Simulation summary

An In atom (with a share of the trapped electrons; neighbours O at 2.05, 2.20 and 2.29 Å; H at 1.79 Å; nearest metal In at 2.85 Å; 1.79 Å from the defect) at an O vacancy holding one H (charge -1; as H on metal; the missing O was bonded to 3 In; nearest metals In at 1.9 Å, In at 1.9 Å, In at 2.0 Å, Zn at 2.9 Å and Ga at 3.5 Å) in a-InGaZnO4 obtained at a quenching rate of 3 K ps⁻¹ was studied in HSE06 ΔSCF on r²SCAN geometries (remark: not checked against measurements; a learned potential made the glass; metals trap two of the electrons, and in HSE06 such forms are almost never as stable as charge +1; includes a lasting rearrangement of the glass; without the cell's charged background, about 0.2 eV higher per unit of positive charge), where its In 3d core-level shift (CLS) from the mean In binding energy in the pristine film equals -0.25 eV.